At the DD-PBE0 on HSE06 geometries level, a pair made of a native oxygen interstitial and a native oxygen interstitial in m-HfO₂ (charge -1, spin 1/2, about C1 symmetry, nucleus: Hf with 8 O at 2.06 to 2.31 Å, 2.09 Å from the atom with the most spin) (remark: this charge is never the stable one; the isotropic part lacks core polarization) shows an isotropic ¹⁷⁷Hf hyperfine coupling a of -27.2 MHz and an axial ¹⁷⁷Hf hyperfine coupling b (A∥ = a + 2b) of -0.60 MHz.